DFT results

- VTiTaSi6 (Fmm2): DFT (r2SCAN) formation energy from the elements -0.34 eV/atom
- SnPt2Au (P4/mmm): hybrid DFT (HSE06) (remark: without LO-TO splitting) highest-frequency Γ mode without LO–TO splitting 158 cm-1
- TiRu3 (Pm-3m), on the lattice of TiCo3: DFT (PBEsol) (remark: without LO-TO splitting) highest-frequency Γ mode without LO–TO splitting 378 cm-1
- TiSrLi2O4 (I-42m): DFT (PBEsol) (remark: without LO-TO splitting) highest-frequency Γ mode without LO–TO splitting 711 cm-1